Q: What does ωB97X-D3(BJ) give for the gas-phase protolysis WH2Cp2 + (CH3)3CNH2 → WH((CH3)3CNH)Cp2 + H2?
A: The W-N distance (new bond in the first product) is 2.05 Å, the W-N Mayer bond order (new bond in the first product) is 1.02, the Hirshfeld charge on the W in the first product is 0.31 e, the H-H distance (new bond in the second product) is 0.76 Å and the H-H Mayer bond order (new bond in the second product) is 1.00.